Within VASP (PBEsol, Makov-Payne), vacancy on a fourfold site next to Sc and Y in HfO2 at a relative chemical potential Δμ(O) of −4.15 eV is found to have a thermal ionization energy of the first trapped electron of 1.20 eV and a first-electron lattice relaxation energy E_rel of 1.00 eV.